First-principles data

Cleavage on the (100) plane of Cu in Fm-3m, #225 (cleaved between atomic layers spaced 1.79 Å apart) was studied in r²SCAN+rVV10 on r²SCAN geometries (remark: not checked against measurements), where its relaxed work of separation (both faces together, in the 1×1 cell) equals 4.08 J/m², its rigid work of separation (both faces together, unrelaxed) equals 4.12 J/m² and its peak traction (in rigid separation, estimated at r2SCAN's peak opening) equals 25.3 GPa.